Relaxed structures from a DFT study of interstitial Mg in GaAlSb2 (P-4m2)

They can include metastable forms and reference structures, such as a clean host or a free molecule. Learned potentials proposed many of the starting structures, and made any amorphous part.

A periodic cell (Al12Ga12MgSb24, charge +2), relaxed in r2SCAN+rVV10:
49
Lattice="-4.3383 -8.6766 -6.1288 4.3383 -8.6766 6.1288 -8.6766 4.3383 6.1288" pbc="T T T"
Al -6.516 -6.562 -3.076
Al -2.159 -10.995 -2.963
Al -2.152 -6.409 -2.97
Sb -6.396 -4.347 -1.615
Sb -2.168 -13.132 -1.454
Sb -6.523 -8.685 -1.512
Sb -2.167 -8.701 -1.537
Sb -2.15 -4.267 -1.464
Ga -8.54 -4.367 -0.135
Ga -4.361 -8.701 -0.005
Ga -4.33 -4.358 0.039
Sb 0.02 -15.207 1.52
Sb -4.332 -10.867 1.504
Sb -0.003 -10.858 1.5
Sb -8.683 -6.547 1.502
Sb -4.338 -6.541 1.51
Sb -0.023 -6.542 1.514
Mg -10.824 -4.369 1.46
Sb -8.676 -2.192 1.49
Sb -4.339 -2.184 1.523
Sb 0.006 -2.185 1.533
Al -6.509 -10.841 3.03
Al -2.168 -10.819 3.035
Al -6.502 -6.513 3.054
Al -2.182 -6.525 3.066
Al -6.505 -2.224 3.066
Al -2.185 -2.163 3.087
Sb -6.505 -13.04 4.543
Sb 2.069 -8.698 4.539
Sb -6.516 -8.691 4.565
Sb -2.18 -8.69 4.601
Sb -6.49 -4.372 4.596
Sb -2.164 -4.352 4.578
Sb -6.517 -0.044 4.578
Ga 4.214 -8.699 6.016
Ga -8.632 -8.686 6.125
Ga -4.363 -8.68 6.088
Ga -0.041 -8.697 6.149
Ga -8.643 -4.355 6.106
Ga -4.32 -4.368 6.109
Ga -0.037 -4.355 6.135
Ga -4.37 -0.054 6.107
Ga -8.631 -0.037 6.142
Sb -4.323 -6.533 7.626
Sb 0.003 -6.521 7.64
Sb -4.34 -2.207 7.631
Al -6.497 -6.526 9.142
Al -6.512 -2.188 9.148
Al -2.166 -6.57 9.174

A periodic cell (Al12Ga12MgSb24), relaxed in r2SCAN+rVV10:
49
Lattice="-4.3383 -8.6766 -6.1288 4.3383 -8.6766 6.1288 -8.6766 4.3383 6.1288" pbc="T T T"
Al -6.449 -6.58 -3.107
Al -2.168 -10.992 -2.94
Al -2.183 -6.354 -2.938
Sb -6.229 -4.326 -1.769
Sb -2.165 -8.674 -1.551
Sb -6.487 -8.671 -1.487
Sb -2.255 -13.15 -1.428
Sb -2.16 -4.2 -1.408
Ga -8.354 -4.348 -0.157
Ga -0.018 -13.049 -0.017
Ga -8.676 -8.67 0.016
Ga -4.303 -8.695 0.039
Ga -4.333 -4.308 0.06
Sb 0.003 -10.829 1.419
Mg -10.769 -4.345 1.449
Sb 0.056 -15.236 1.492
Sb -8.72 -6.494 1.549
Sb -4.359 -6.506 1.53
Sb -0.046 -6.496 1.5
Sb -8.723 -2.185 1.548
Sb 0.02 -2.135 1.541
Sb -4.355 -10.868 1.557
Sb -4.351 -2.145 1.561
Al 2.123 -10.864 3.011
Al -2.118 -10.776 2.983
Al 2.119 -6.51 3.027
Al -6.527 -10.862 3.093
Al -6.531 -6.504 3.068
Al -2.189 -6.505 3.079
Al -6.53 -2.153 3.07
Al -2.165 -2.151 3.097
Sb 2.008 -8.695 4.481
Sb -6.457 -13.034 4.636
Sb -6.531 -8.676 4.595
Sb -2.191 -8.682 4.606
Sb -6.479 -4.326 4.569
Sb -2.171 -4.338 4.617
Sb -6.516 -0.01 4.624
Ga 4.199 -8.684 5.968
Ga -4.364 -8.694 6.137
Ga -0.036 -8.678 6.14
Ga -8.64 -4.306 6.074
Ga -4.344 -4.338 6.137
Ga -0.069 -4.381 6.223
Ga -8.639 0.033 6.176
Sb -4.344 -6.514 7.653
Sb -0.015 -6.545 7.71
Sb -4.352 -2.176 7.665
Al -2.19 -6.527 9.225

A periodic cell (Al12Ga12MgSb24, charge +1, atomic moments summing to 0.4 μB), relaxed in r2SCAN+rVV10:
49
Lattice="-4.3383 -8.6766 -6.1288 4.3383 -8.6766 6.1288 -8.6766 4.3383 6.1288" pbc="T T T"
Al -6.488 -6.558 -3.084
Al -2.167 -10.97 -2.957
Al -2.168 -6.394 -2.956
Sb -6.337 -4.331 -1.658
Sb -6.502 -8.674 -1.5
Sb -2.174 -8.682 -1.529
Sb -2.153 -4.237 -1.451
Sb -2.207 -13.124 -1.447
Ga -8.469 -4.347 -0.124
Ga -4.338 -8.69 0.026
Ga -4.321 -4.33 0.051
Sb 0.03 -15.204 1.512
Sb -4.345 -10.86 1.535
Sb -0.002 -10.832 1.47
Sb -8.689 -6.513 1.527
Sb -4.345 -6.514 1.527
Sb -0.035 -6.505 1.512
Mg -10.799 -4.346 1.454
Sb -8.689 -2.171 1.525
Sb -4.337 -2.161 1.544
Sb 0.009 -2.157 1.535
Al -2.147 -10.796 3.022
Al 2.141 -6.512 3.03
Al -6.514 -10.83 3.066
Al -6.508 -6.493 3.072
Al -2.184 -6.508 3.08
Al -6.506 -2.179 3.077
Al -2.171 -2.153 3.094
Sb 2.044 -8.686 4.524
Sb -6.484 -13.018 4.587
Sb -6.521 -8.668 4.593
Sb -2.183 -8.676 4.608
Sb -6.488 -4.336 4.597
Sb -2.172 -4.337 4.603
Sb -6.51 -0.014 4.606
Ga 4.208 -8.679 6.004
Ga -8.668 -8.682 6.125
Ga -4.359 -8.67 6.122
Ga -8.65 -4.32 6.102
Ga -4.331 -4.34 6.134
Ga -4.346 -0.018 6.132
Ga -0.039 -8.68 6.154
Ga -0.051 -4.355 6.175
Ga -8.639 0.005 6.156
Sb -4.332 -6.51 7.649
Sb -0.007 -6.52 7.675
Sb -4.344 -2.181 7.658
Al -6.524 -6.512 9.149
Al -2.174 -6.535 9.205

A periodic cell (Al12Ga12MgSb24, charge +2), relaxed in r2SCAN+rVV10 with forces of up to 0.10 eV/Å left:
49
Lattice="-4.3383 -8.6766 -6.1288 4.3383 -8.6766 6.1288 -8.6766 4.3383 6.1288" pbc="T T T"
Al -6.461 -6.525 -3.048
Sb -2.138 -13 -1.522
Sb -6.511 -8.675 -1.518
Sb -2.113 -8.678 -1.524
Sb -2.11 -4.338 -1.541
Sb -6.369 -4.332 -1.446
Ga -4.305 -8.529 -0.088
Ga -4.321 -12.998 -0.042
Ga -8.663 -8.679 0.019
Ga -8.662 -4.341 0.044
Ga -4.152 -4.333 0.112
Ga -0.145 0 0.135
Sb 0.031 -15.146 1.54
Sb 0.034 -10.843 1.509
Sb -4.327 -10.742 1.468
Sb -8.66 -6.52 1.526
Sb 0.024 -6.502 1.522
Sb -8.659 -2.154 1.522
Sb 0.025 -2.203 1.544
Sb -4.319 -6.503 1.584
Sb -4.316 -2.163 1.581
Mg -4.342 -12.998 3.111
Al -6.541 -10.813 3.076
Al -2.106 -10.814 3.065
Al -10.823 -6.498 3.073
Al -6.512 -6.493 3.085
Al -2.118 -6.495 3.081
Al -10.816 -2.179 3.077
Al -6.511 -2.174 3.084
Al -2.127 -2.17 3.093
Sb -6.494 -8.663 4.609
Sb -2.189 -8.661 4.612
Sb 2.183 -8.657 4.571
Sb -6.493 -4.334 4.612
Sb -2.173 -4.337 4.617
Sb -6.476 -0.006 4.613
Sb -6.624 -13.013 4.685
Ga 0.011 -8.803 6.049
Ga -8.659 -8.664 6.124
Ga -4.345 -8.672 6.145
Ga -8.642 -4.325 6.147
Ga -4.335 -4.338 6.133
Ga -8.64 -0.009 6.129
Sb 0.015 -6.582 7.596
Sb -4.335 -6.501 7.642
Sb -4.338 -2.176 7.644
Al -6.491 -6.507 9.196
Al -2.196 -6.534 9.203
Al -6.497 -2.136 9.19

A periodic cell (Al12Ga12MgSb24, charge +2), relaxed in r2SCAN+rVV10 with forces of up to 0.19 eV/Å left:
49
Lattice="-4.3383 -8.6766 -6.1288 4.3383 -8.6766 6.1288 -8.6766 4.3383 6.1288" pbc="T T T"
Al -6.406 -6.508 -3.202
Al -2.256 -10.857 -3.069
Al -2.205 -6.517 -3.065
Sb -6.541 -8.681 -1.56
Sb -2.21 -8.687 -1.557
Mg -8.683 -6.571 -1.553
Sb -6.541 -4.352 -1.564
Sb -2.209 -4.336 -1.567
Sb -2.222 -13.019 -1.544
Ga -0.043 -12.981 -0.05
Ga -4.359 -8.655 -0.02
Ga -0.06 -8.684 -0.014
Ga -4.355 -4.371 -0.021
Ga -0.076 -4.333 0.002
Ga -8.734 -4.26 0.053
Sb 0.059 -15.19 1.406
Sb -0.06 -10.851 1.497
Sb -4.389 -10.836 1.473
Sb -8.732 -6.523 1.538
Sb -4.364 -6.512 1.499
Sb -0.043 -6.513 1.482
Sb -4.38 -2.198 1.482
Sb -0.058 -2.173 1.505
Sb -8.715 -2.112 1.523
Al -6.526 -10.838 3.029
Al -2.234 -10.841 3.017
Al 2.094 -10.845 3.043
Al -6.516 -6.497 3.034
Al -2.195 -6.515 3.037
Al -6.52 -2.186 3.032
Al -2.231 -2.194 3.032
Al 2.088 -6.504 3.059
Sb -6.567 -8.674 4.548
Sb -6.569 -13.033 4.559
Sb -2.198 -8.685 4.567
Sb 2.108 -8.68 4.569
Sb -2.208 -4.352 4.574
Sb -6.579 -4.341 4.574
Sb -6.575 0.002 4.571
Ga -4.39 -8.692 6.039
Ga -0.047 -8.72 6.109
Ga 4.262 -8.721 6.09
Ga -4.392 -4.354 6.054
Ga -0.052 -4.321 6.106
Ga -4.399 -0.126 6.206
Sb -4.469 -6.525 7.551
Sb -0.031 -6.522 7.615
Sb -4.396 -2.264 7.677
Al -2.328 -6.516 9.057

A periodic cell (Al12Ga12MgSb24), relaxed in r2SCAN+rVV10:
49
Lattice="-4.3383 -8.6766 -6.1288 4.3383 -8.6766 6.1288 -8.6766 4.3383 6.1288" pbc="T T T"
Ga -4.302 -8.569 -6.029
Al -2.186 -10.744 -3.049
Al -6.495 -6.439 -2.988
Al -2.134 -6.474 -2.943
Sb -2.262 -12.91 -1.561
Sb -6.504 -8.62 -1.474
Sb -2.188 -8.65 -1.454
Sb -6.483 -4.275 -1.462
Sb -2.178 -4.298 -1.435
Ga -0.114 -12.98 -0.042
Ga -8.685 -8.62 0.041
Ga 0 -8.642 0.024
Ga -8.67 -4.295 0.027
Ga 0.013 -4.292 0.039
Ga -4.361 -12.954 0.052
Ga -4.352 -8.637 0.073
Ga -4.329 -4.314 0.094
Sb 0.014 -10.817 1.521
Sb 0.026 -6.463 1.523
Sb -8.665 -2.111 1.543
Sb -0.001 -2.097 1.536
Sb 0.034 -15.108 1.62
Sb -4.342 -10.8 1.588
Sb -8.676 -6.452 1.564
Sb -4.347 -6.483 1.601
Sb -4.326 -2.107 1.566
Al -6.512 -10.794 3.115
Al -2.131 -10.834 3.07
Al -6.517 -6.447 3.121
Al -2.129 -6.427 3.069
Al 2.157 -6.403 3.098
Al -6.495 -2.1 3.103
Al -2.15 -2.091 3.096
Mg 2.195 -10.555 3.294
Sb -1.998 -8.627 4.54
Sb -6.509 -4.269 4.632
Sb -2.15 -4.267 4.612
Sb -6.506 0.067 4.632
Sb -6.524 -12.948 4.655
Sb -6.477 -8.621 4.662
Sb 2.191 -8.37 4.815
Ga -4.141 -8.619 6.057
Ga -4.316 -4.262 6.135
Ga 0.02 -8.567 6.253
Sb -4.305 -6.434 7.631
Al -6.462 -8.484 7.716
Sb -4.339 -2.11 7.691
Sb -0.006 -6.408 7.752
Al -2.188 -6.434 9.245

A periodic cell (Al12Ga12MgSb24, charge +2), relaxed in r2SCAN+rVV10:
49
Lattice="-4.3383 -8.6766 -6.1288 4.3383 -8.6766 6.1288 -8.6766 4.3383 6.1288" pbc="T T T"
Al -2.223 -10.81 -3.042
Al -6.51 -6.502 -3.038
Al -2.193 -6.492 -3.032
Sb -6.504 -8.664 -1.506
Sb -2.179 -8.661 -1.506
Sb -6.47 -4.343 -1.509
Sb -2.18 -4.332 -1.504
Sb -2.299 -13.015 -1.442
Ga -8.665 -4.196 -0.076
Ga -4.344 -8.665 0.009
Ga -0.032 -8.672 0.029
Ga -4.324 -4.327 0.037
Ga -0.023 -4.334 0.014
Ga -0.016 -0.004 0.031
Ga -0.012 -13.025 0.069
Sb -0.008 -15.203 1.546
Sb -0.01 -10.836 1.533
Sb -4.333 -6.507 1.526
Sb -0.028 -6.497 1.52
Sb -8.689 -6.407 1.482
Sb -4.337 -2.163 1.537
Sb -0.022 -2.175 1.528
Sb -4.332 -10.811 1.553
Sb -8.677 -2.168 1.593
Al -6.484 -10.867 3.099
Al -2.164 -10.859 3.091
Al 2.138 -10.848 3.096
Mg -8.674 -8.66 3.115
Al -6.475 -6.48 3.084
Al -2.179 -6.509 3.08
Al 2.112 -6.532 3.081
Al -6.479 -2.163 3.095
Al -2.18 -2.136 3.076
Sb -6.537 -13.025 4.629
Sb -2.134 -8.677 4.599
Sb 2.174 -8.681 4.623
Sb -6.552 -4.329 4.628
Sb -2.178 -4.322 4.585
Sb -6.535 -0.004 4.633
Sb -6.399 -8.674 4.708
Ga 0.013 -8.686 6.142
Ga -4.349 -4.47 6.062
Ga -4.348 0.009 6.105
Ga -4.176 -8.673 6.252
Ga -0.158 -4.338 6.269
Sb -4.351 -2.251 7.616
Sb -4.341 -6.505 7.724
Sb 0.002 -6.539 7.684
Al -2.15 -6.517 9.233

A periodic cell (Al12Ga12MgSb24, charge +2), relaxed in r2SCAN+rVV10 with forces of up to 0.14 eV/Å left:
49
Lattice="-4.3383 -8.6766 -6.1288 4.3383 -8.6766 6.1288 -8.6766 4.3383 6.1288" pbc="T T T"
Al -6.537 -6.485 -3.041
Sb -2.209 -13.076 -1.592
Sb -2.209 -8.583 -1.613
Sb -6.549 -8.664 -1.533
Sb -6.537 -4.337 -1.5
Sb -2.2 -4.324 -1.476
Ga 0.006 -13.03 0.013
Mg -2.195 -10.812 0.015
Ga -8.71 -8.634 -0.007
Ga -4.415 -8.62 0.008
Ga -8.705 -4.32 0.017
Ga -4.382 -4.303 0.023
Ga -0.002 -4.322 -0.001
Ga -0.016 -0.001 0.006
Sb -0.056 -15.19 1.522
Sb -8.682 -6.488 1.521
Sb -4.359 -6.472 1.531
Sb -0.057 -6.484 1.519
Sb -8.669 -2.154 1.518
Sb -0.059 -2.163 1.517
Sb -4.374 -2.149 1.535
Sb -4.462 -10.829 1.617
Sb 0.065 -10.829 1.612
Al -10.879 -6.498 2.992
Al -10.867 -2.013 2.971
Al -2.194 -10.831 3.149
Al -6.529 -6.484 3.063
Al -2.206 -6.485 3.081
Al -6.526 -2.138 3.088
Al -2.21 -2.148 3.068
Al -6.66 -10.833 3.182
Sb -6.528 -13.028 4.629
Sb 2.134 -8.652 4.647
Sb -6.516 -8.627 4.62
Sb -2.192 -8.637 4.62
Sb -6.513 -4.322 4.593
Sb -2.218 -4.31 4.596
Sb -6.53 0.03 4.604
Ga -4.352 -8.666 6.143
Ga -0.077 -4.353 6.135
Ga -8.667 -4.292 6.113
Ga -4.368 -4.328 6.143
Ga -0.042 -8.664 6.157
Sb -4.341 -6.495 7.643
Sb -4.356 -2.135 7.62
Sb -0.015 -6.497 7.667
Al -6.534 -2.264 9.114
Al -2.187 -6.49 9.195
Al -6.406 -6.491 9.292

A periodic cell (Al12Ga12MgSb24), relaxed in r2SCAN+rVV10:
49
Lattice="-4.3383 -8.6766 -6.1288 4.3383 -8.6766 6.1288 -8.6766 4.3383 6.1288" pbc="T T T"
Al -2.219 -10.825 -3.097
Al -2.198 -6.492 -3.106
Al -6.563 -6.42 -3.032
Sb -2.244 -12.997 -1.571
Sb -6.573 -8.689 -1.568
Sb -2.21 -8.656 -1.573
Sb -2.206 -4.328 -1.571
Sb -6.531 -4.249 -1.537
Ga -4.386 -8.672 -0.071
Ga -0.082 -12.981 -0.048
Ga -0.06 -8.669 -0.019
Ga -0.038 -4.357 -0.048
Ga -8.679 -4.318 -0.012
Ga -4.365 -4.334 -0.049
Sb -4.423 -10.859 1.39
Sb -4.446 -6.498 1.419
Ga -2.289 -0.006 1.382
Sb -0.05 -15.142 1.489
Sb -0.05 -10.834 1.499
Sb -8.736 -6.5 1.479
Sb -0.061 -6.503 1.501
Sb -4.367 -2.261 1.542
Sb -0.04 -2.166 1.46
Sb -8.706 -2.146 1.484
Al -2.286 -10.856 2.943
Al -6.55 -10.826 2.984
Al -6.573 -6.509 3.022
Al -2.297 -6.51 2.957
Al 2.134 -6.479 3.017
Al -6.539 -2.191 3.048
Al -2.208 -2.272 3.093
Sb -2.427 -8.689 4.39
Sb -6.42 -13.002 4.496
Sb 2.243 -8.647 4.515
Sb -6.613 -8.684 4.55
Sb -6.587 -4.356 4.577
Sb -2.249 -4.433 4.594
Sb -6.544 -0.007 4.562
Mg -0.228 -8.715 5.928
Ga -8.544 -12.976 6.011
Ga -4.446 -8.68 6.056
Ga -4.424 -4.361 6.105
Ga -0.075 -4.362 6.07
Ga -4.387 0.001 6.103
Sb -4.374 -6.539 7.604
Sb -0.026 -6.466 7.636
Sb -4.396 -2.174 7.594
Al -6.526 -6.502 9.15
Al -2.195 -6.524 9.148

A periodic cell (Al24Ga24MgSb48, charge +1, atomic moments summing to 0.5 μB), relaxed in r2SCAN+rVV10:
97
Lattice="8.6766 0 -12.2576 4.3383 13.0149 -6.1288 8.6766 4.3383 12.2576" pbc="T T T"
Al 10.844 10.859 -15.314
Sb 10.851 8.677 -13.796
Sb 10.838 13.018 -13.775
Sb 15.185 13.012 -13.797
Ga 12.994 8.661 -12.252
Ga 12.996 13.011 -12.256
Sb 8.685 2.191 -10.749
Sb 8.685 6.523 -10.741
Sb 13.02 6.507 -10.726
Sb 8.683 10.849 -10.743
Sb 13.038 10.838 -10.746
Sb 17.352 15.186 -10.748
Al 6.504 2.156 -9.19
Al 10.85 6.531 -9.209
Al 10.864 10.822 -9.236
Al 15.199 10.838 -9.196
Al 15.192 15.183 -9.198
Al 10.85 2.284 -9.122
Sb 6.509 4.337 -7.664
Sb 6.517 8.661 -7.673
Sb 10.858 8.693 -7.659
Sb 15.197 8.675 -7.656
Sb 6.514 13.015 -7.68
Sb 10.989 13.021 -7.738
Sb 15.219 13.015 -7.663
Sb 10.856 4.42 -7.596
Ga 8.847 13.013 -6.254
Ga 4.361 8.651 -6.161
Ga 8.676 8.65 -6.163
Ga 8.656 4.349 -6.124
Ga 13.056 4.35 -6.114
Ga 13.028 8.68 -6.147
Ga 13.084 13.014 -6.116
Ga 17.375 13.01 -6.14
Mg 6.535 13.013 -4.689
Sb 4.343 2.173 -4.617
Sb 8.694 2.184 -4.619
Sb 4.342 6.507 -4.614
Sb 8.675 6.518 -4.599
Sb 13.016 6.532 -4.611
Sb 4.353 10.834 -4.615
Sb 8.683 10.834 -4.619
Sb 13.02 10.845 -4.612
Sb 17.355 10.848 -4.617
Sb 13.027 15.192 -4.61
Sb 17.365 15.183 -4.614
Al 6.522 2.197 -3.106
Al 6.505 6.482 -3.079
Al 10.851 6.509 -3.071
Al 15.186 6.54 -3.096
Al 15.191 10.846 -3.075
Al 10.865 10.857 -3.055
Al 10.867 15.167 -3.059
Al 15.197 15.182 -3.07
Al 6.517 10.715 -2.989
Sb 15.062 4.342 -1.605
Sb 6.513 4.333 -1.526
Sb 10.827 4.34 -1.536
Sb 2.168 4.352 -1.538
Sb 6.521 8.593 -1.454
Sb 10.852 8.679 -1.532
Sb 15.188 8.686 -1.529
Sb 10.869 13.017 -1.514
Sb 15.191 13.016 -1.535
Ga 17.206 4.336 -0.114
Ga 8.677 4.339 -0.005
Ga 12.964 4.338 0.008
Ga 4.331 4.362 -0.031
Ga 8.719 8.665 0.029
Ga 13.022 8.682 -0.013
Ga 17.363 8.709 -0.028
Ga 8.702 13.011 -0.007
Ga 13.042 13.013 0.001
Ga 17.357 13.017 -0.021
Sb 4.344 2.188 1.513
Sb 8.693 6.499 1.534
Sb 13.025 6.519 1.514
Sb 13.018 10.848 1.516
Sb 8.687 10.853 1.523
Sb 13.025 15.195 1.513
Al 15.188 10.83 3.042
Al 10.847 15.152 3.029
Al 15.192 15.153 3.046
Al 6.519 6.508 3.059
Al 10.863 6.503 3.06
Al 10.857 10.843 3.057
Sb 6.519 4.337 4.592
Sb 10.855 4.34 4.593
Sb 10.85 8.677 4.594
Sb 10.859 13.015 4.6
Ga 8.69 4.337 6.109
Ga 13.005 4.334 6.124
Ga 8.69 8.676 6.118
Ga 13.014 8.674 6.109
Sb 8.685 6.507 7.64
Al 10.852 6.534 9.175
Al 10.844 10.851 9.171

A periodic cell (Al24Ga24MgSb48, charge +2), relaxed in r2SCAN+rVV10:
97
Lattice="8.6766 0 -12.2576 4.3383 13.0149 -6.1288 8.6766 4.3383 12.2576" pbc="T T T"
Sb 10.846 8.674 -13.789
Sb 10.823 13.013 -13.777
Sb 15.184 13.013 -13.792
Ga 12.979 13.009 -12.265
Ga 12.986 8.667 -12.239
Sb 8.677 2.187 -10.738
Sb 8.68 6.51 -10.737
Sb 13.019 6.497 -10.723
Sb 8.677 10.84 -10.743
Sb 13.031 10.844 -10.741
Sb 17.344 15.175 -10.744
Al 10.844 6.534 -9.201
Al 10.849 10.824 -9.22
Al 15.191 10.842 -9.188
Al 15.188 15.177 -9.189
Al 10.849 2.303 -9.102
Sb 6.506 4.336 -7.661
Sb 6.506 8.656 -7.673
Sb 15.192 8.673 -7.655
Sb 6.506 13.012 -7.699
Sb 10.942 13.013 -7.706
Sb 15.198 13.01 -7.654
Sb 10.851 4.427 -7.577
Sb 10.854 8.689 -7.644
Ga 8.661 8.647 -6.159
Ga 8.799 13.014 -6.228
Ga 8.645 4.342 -6.109
Ga 13.057 4.346 -6.101
Ga 13.03 8.674 -6.135
Ga 13.06 13.016 -6.099
Ga 17.356 13.007 -6.125
Mg 6.512 13.011 -4.652
Sb 4.336 2.17 -4.617
Sb 8.691 2.162 -4.614
Sb 4.339 6.498 -4.61
Sb 8.679 6.511 -4.594
Sb 13.019 6.519 -4.6
Sb 4.337 10.825 -4.608
Sb 8.68 10.825 -4.609
Sb 13.016 10.834 -4.608
Sb 17.342 10.841 -4.613
Sb 13.018 15.192 -4.605
Sb 17.352 15.174 -4.609
Al 6.508 2.185 -3.092
Al 6.503 6.478 -3.074
Al 10.852 6.505 -3.062
Al 15.195 6.536 -3.081
Al 15.184 10.842 -3.063
Al 19.513 10.858 -3.087
Al 15.187 15.182 -3.061
Al 6.508 10.707 -2.972
Al 10.866 10.85 -3.049
Al 10.866 15.172 -3.048
Al 19.504 15.191 -3.05
Sb 15.092 4.333 -1.586
Sb 6.516 4.323 -1.519
Sb 10.839 4.334 -1.53
Sb 2.167 4.352 -1.546
Sb 10.848 8.673 -1.527
Sb 15.186 8.677 -1.518
Sb 10.866 13.011 -1.519
Sb 15.184 13.012 -1.531
Sb 6.516 8.582 -1.446
Ga 17.227 4.337 -0.094
Ga 8.684 4.34 0.002
Ga 12.98 4.336 0.024
Ga 4.325 4.367 -0.035
Ga 8.718 8.671 0.036
Ga 13.017 8.68 -0.005
Ga 17.367 8.707 -0.026
Ga 8.708 13.01 -0.008
Ga 13.035 13.009 0.004
Ga 17.349 13.012 -0.014
Sb 4.344 2.188 1.519
Sb 8.691 6.496 1.534
Sb 13.02 6.514 1.515
Sb 13.007 10.842 1.517
Sb 8.676 10.853 1.524
Sb 13.014 15.184 1.51
Al 15.178 10.828 3.042
Al 10.847 15.146 3.04
Al 15.182 15.145 3.04
Al 6.519 6.508 3.064
Al 10.859 6.502 3.069
Al 15.168 6.496 3.077
Al 10.849 10.848 3.065
Sb 6.512 4.338 4.596
Sb 10.847 4.334 4.6
Sb 10.842 8.675 4.593
Sb 10.845 13.011 4.614
Ga 8.683 4.334 6.116
Ga 12.994 4.334 6.134
Ga 8.684 8.678 6.122
Ga 13.006 8.674 6.111
Ga 13.029 12.982 6.103
Sb 8.676 6.502 7.633
Al 10.841 6.54 9.166

A periodic cell (Al24Ga24MgSb48), relaxed in r2SCAN+rVV10:
97
Lattice="8.6766 0 -12.2576 4.3383 13.0149 -6.1288 8.6766 4.3383 12.2576" pbc="T T T"
Al 10.85 10.84 -15.324
Sb 10.846 8.671 -13.785
Sb 10.846 13.012 -13.789
Sb 15.181 12.998 -13.774
Ga 8.684 8.67 -12.258
Ga 13.007 8.709 -12.251
Ga 8.687 13.017 -12.252
Ga 13.016 13.013 -12.267
Sb 8.689 2.17 -10.742
Sb 8.683 6.496 -10.743
Sb 13.004 6.576 -10.704
Sb 8.678 10.841 -10.739
Sb 13.009 10.867 -10.736
Sb 17.371 15.168 -10.742
Al 10.849 2.147 -9.177
Al 6.521 2.165 -9.199
Al 6.524 6.498 -9.19
Al 10.844 6.519 -9.18
Al 6.515 10.842 -9.19
Al 10.844 10.846 -9.198
Al 15.179 10.86 -9.202
Al 15.19 15.177 -9.233
Sb 6.513 4.331 -7.655
Sb 10.851 4.334 -7.661
Sb 6.504 8.67 -7.655
Sb 10.836 8.687 -7.651
Sb 6.527 13.017 -7.663
Sb 10.844 13.011 -7.657
Sb 15.171 13.034 -7.677
Sb 15.2 8.728 -7.621
Ga 17.335 13.04 -6.168
Ga 4.348 4.334 -6.126
Ga 8.682 4.335 -6.142
Ga 12.997 4.335 -6.11
Ga 4.343 8.667 -6.12
Ga 8.676 8.666 -6.136
Ga 13.009 8.69 -6.138
Ga 4.369 13.015 -6.135
Ga 8.684 12.969 -6.125
Ga 13.012 13.004 -6.146
Sb 4.339 2.17 -4.598
Sb 8.682 2.165 -4.633
Sb 4.337 6.498 -4.596
Sb 8.68 6.504 -4.627
Sb 13.019 6.522 -4.62
Sb 4.34 10.845 -4.61
Sb 8.671 10.813 -4.606
Sb 13.006 10.85 -4.607
Sb 17.325 10.891 -4.641
Sb 13.042 15.172 -4.613
Sb 17.361 15.184 -4.614
Al 6.532 2.157 -3.079
Al 6.527 6.514 -3.076
Al 10.85 6.522 -3.094
Al 15.184 6.511 -3.074
Al 6.505 10.841 -3.068
Al 10.838 10.827 -3.069
Al 15.177 10.846 -3.07
Al 19.477 10.87 -3.11
Al 15.207 15.182 -3.053
Al 10.847 15.096 -3.017
Sb 1.943 4.338 -1.684
Sb 6.598 4.335 -1.576
Sb 10.981 4.339 -1.59
Sb 15.227 4.341 -1.536
Sb 6.488 8.677 -1.527
Sb 10.816 8.665 -1.527
Sb 15.118 8.675 -1.529
Sb 10.87 12.951 -1.476
Sb 15.187 13.007 -1.519
Mg 4.137 4.325 -0.152
Ga 8.835 4.343 -0.09
Ga 13.084 4.341 0.004
Ga 8.652 8.69 -0.013
Ga 12.971 8.67 -0.003
Ga 17.278 8.671 -0.019
Ga 8.675 12.999 0.001
Ga 13.038 12.988 0.028
Ga 6.413 4.328 1.414
Sb 8.7 6.522 1.519
Sb 13.023 6.506 1.522
Sb 8.678 10.841 1.531
Sb 13.027 10.824 1.539
Sb 13.024 15.171 1.523
Sb 4.333 2.081 1.556
Al 10.864 6.504 3.078
Al 6.503 6.567 3.113
Al 10.852 10.842 3.069
Al 10.859 15.178 3.065
Sb 6.489 4.32 4.622
Sb 10.85 4.335 4.612
Sb 10.85 8.676 4.613
Sb 10.852 13.012 4.606
Ga 8.668 4.313 6.114
Ga 8.689 8.692 6.147
Sb 8.651 6.481 7.607
Al 10.803 6.485 9.143

A periodic cell (Al12Ga12MgSb24, charge +2), relaxed in r2SCAN+rVV10:
49
Lattice="-4.3383 -8.6766 -6.1288 4.3383 -8.6766 6.1288 -8.6766 4.3383 6.1288" pbc="T T T"
Mg -4.34 -8.677 -3.064
Al -6.549 -6.474 -3.066
Sb -2.193 -13.028 -1.529
Sb -6.619 -8.677 -1.461
Sb -2.063 -8.68 -1.453
Sb -6.504 -4.328 -1.527
Sb -2.203 -4.334 -1.533
Ga -8.673 -4.33 -0.017
Ga -4.353 -4.334 0.006
Ga -4.345 -8.682 0.053
Sb -0.003 -15.088 1.455
Sb -4.339 -10.864 1.525
Sb -8.66 -6.477 1.524
Sb -4.338 -6.493 1.516
Sb -0.003 -2.264 1.451
Sb -8.662 -2.173 1.501
Sb -4.345 -2.165 1.502
Sb 0.002 -10.85 1.564
Sb 0 -6.511 1.567
Al -6.506 -10.845 3.063
Al -2.186 -10.835 3.077
Al -10.814 -6.536 3.063
Al -6.496 -6.521 3.066
Al -2.191 -6.516 3.078
Al -10.804 -2.151 3.057
Al -6.505 -2.177 3.05
Al -2.21 -2.205 3.067
Sb -6.493 -13.008 4.595
Sb -6.467 -8.684 4.591
Sb -2.171 -8.676 4.606
Sb 2.148 -8.685 4.603
Sb -2.16 -4.351 4.608
Sb -6.473 -4.341 4.576
Sb -6.508 0.009 4.557
Ga -8.662 -8.541 6.025
Ga -8.681 -0.14 6.031
Ga -4.322 -8.67 6.139
Ga -0.01 -8.676 6.125
Ga -4.327 -4.353 6.122
Ga -0.008 -4.341 6.137
Ga -8.521 -4.341 6.221
Ga -4.485 -0.006 6.237
Sb -4.33 -6.508 7.641
Sb -0.012 -6.513 7.635
Sb -4.332 -2.204 7.658
Al -6.476 -6.506 9.193
Al -2.173 -6.481 9.179
Al -6.486 -2.181 9.204
Ga -4.339 -4.333 12.199
